Formula, Space group, System, lab value, Functional, Remark, Result
YV2Ge2, I4/mmm, -, -, DFT-LDA, -, ΔH_f -0.60 eV/atom
Y3Ir2CuAl3, P-62m, -, -, r²SCAN, -, ΔH_f -0.80 eV/atom
Ba2SrTiSn2O9, P-3m1, -, -, r²SCAN, -, mass per unit volume 6.544 g/cm3; mean nearest-neighbor separation 2.177 Å; lattice parameter along the a axis 5.747 Å; cell length c 7.022 Å; mean interatomic distance between barium and its 12 nearest neighbouring atoms 2.876 Å; mean interatomic distance between strontium and its 12 nearest neighbouring atoms 2.862 Å
YAl3N4, I-42m, on the lattice of YGa3N4, -, r2SCAN+rVV10, -, computed bandgap energy 2.91 eV
ScRu6P4, P-6m2, -, -, AM05, -, "near-Fermi-level density of states (DOS, window half-width ≈ 0.4 eV) 0.465 states/eV per atom"
CdB2TiO6, R-3, -, -, GGA-PBEsol, -, static relative permittivity 16.5
BaMn2PbGe, Cmcm, -, -, PBEsol+SOC, not the ground state, magnetic moment 1.32 μ_B/atom
Pd7Pb, I4/mmm, -, -, r2SCAN+SOC, -, ΔH_f -0.14 eV/atom
ZrSi2, Cmcm, at 12 GPa, -, PET-OMat-S (machine-learned potential), without LO-TO splitting, maximum zone-center phonon frequency (no LO-TO splitting) 466 cm^-1
NaLiCdSnTe4, I-4, -, -, SOGGA11, -, volume 38.1 Å³/atom
Si2Sb2TeSe5, P1, at 2 GPa, -, r2SCAN+D3(BJ), -, maximum distance from Sb to its first-shell neighbors 3.016 Å; volumetric strain -6.209 %
KRb3BeP2, R3m, -, -, GGA-PBEsol, -, volume 34.0 Å³/atom
Rh3Zn2Sb, P-3m1, +1% uniaxial strain along [11-20], -, PET-OMat-S (machine-learned potential), without LO-TO splitting, maximum zone-center phonon frequency (no LO-TO splitting) 193 cm^-1
TiRu2Sb, P4/mmm, -, -, PET-MAD-S 1.6 (machine-learned potential), without LO-TO splitting, maximum zone-center phonon frequency (no LO-TO splitting) 227 cm^-1
MnRuAl, P4/nmm, on the lattice of MnFeAl, -, GGA-PBEsol, -, lowest zone-center optical phonon frequency (negative if imaginary) 167.4 cm^-1
Sn3S5Se, Cm, -, -, HSE06+D3(BJ), -, volume 22.3 Å³/atom
CuMn2InS4, I-42m, -, -, MACE-MPA-0+D3(BJ) (machine-learned potential), -, volume 21.0 Å³/atom
MgCdSTe, Pmm2, -4.5% biaxial strain in the (001) plane, -, revPBE0, -, computed smallest direct gap 2.519 eV
CdMgSSe, P3m1, -, -, PBEsol+D3(BJ), -, ΔH_f -0.94 eV/atom
K3VS2Se2, Cmm2, -, -, PBEsol+DMFT, -, maximum PM-phase persistent d-shell moment 0.065 Bohr magnetons; max. instantaneous d moment 1.704 Bohr magnetons
stannite Ag2ZnGeS4, -, -, -, MACE-MPA-0 (machine-learned potential), -, "second-order elastic constant C44 24.50 GPa; Poisson's ratio (Voigt–Reuss–Hill average) 0.354; polycrystalline P-wave velocity 4.242 km s⁻¹; speed of sound (shear waves, polycrystal) 2.019 km s⁻¹; elastic Debye temperature θ_D 240.6 K"
SnSiO4, I-4, at 5 GPa, -, PET-MAD-S 1.6 (machine-learned potential), doubtful: it relaxed to a cell whose proportions differ from the given one's by over 8%, volume 14.5 Å³/atom
Hf2InN, R-3m, -, -, rVV10, -, volume 17.3 Å³/atom
MgLaAlPb2, P3m1, -, -, GGA-PBEsol, -, "near-Fermi-level density of states (DOS, window half-width ≈ 0.2 eV) 0.186 states/eV per atom"
BaCaCu, P4/nmm, on the lattice of BaCaZn, -, r²SCAN, -, mean nearest-neighbor separation 3.254 Å; average distance from the Cu site to its 12 nearest neighbors 3.508 Å
zirconium monosilicide (ZrSi), Fm-3m, -, "ZrSi (phase not stated): formation enthalpy -35.5 kcal/mol, or -0.77 eV/atom (298 K)", DFT-LDA, -, ΔH_f -0.76 eV/atom
CaIn2O4, Cmcm, +1.5% biaxial strain in the (100) plane, -, r²SCAN, -, strain-induced change in total energy 5.733 meV atom⁻¹; mean in-plane stress (negative in compression) 4.755 GPa
PbVO2H, P4/mmm, on the lattice of BaVO2H, -, HSE, -, lowest zone-center optical phonon frequency (negative if imaginary) -170.6 cm^-1
L10 PdCu, -, -, -, N12, -, "near-Fermi-level density of states (DOS, window half-width ≈ 0.2 eV) 0.792 states/eV per atom; ⟨v_F⟩ 3.308 10⁵ m/s"
HfSn3S3Se5, P3m1, "+1.5% uniaxial strain along [11-20], other dimensions held", -, rVV10, without LO-TO splitting, maximum zone-center phonon frequency (no LO-TO splitting) 292 cm^-1
tin monocarbide (SnC), R3m, -, -, GGA-PBEsol, doubtful, static relative permittivity 14.0
Ba3SrNb2O9, P-3m1, -, -, r²SCAN, without LO-TO splitting, maximum zone-center phonon frequency (no LO-TO splitting) 830 cm^-1